First-principles data

- R-3m Ba3P2O8(0001) on R-3m Ba3V2O8(0001): r²SCAN+rVV10 work of separation 1.29 J m⁻², minimum interfacial distance 2.81 Å, dipole potential step across the interface 0.00 eV
- orthorhombic LaGaO3(001)/cubic SnTe(110) stack: r²SCAN+rVV10 work of separation 0.61 J m⁻², minimum interfacial distance 2.19 Å, dipole potential step across the interface -0.24 eV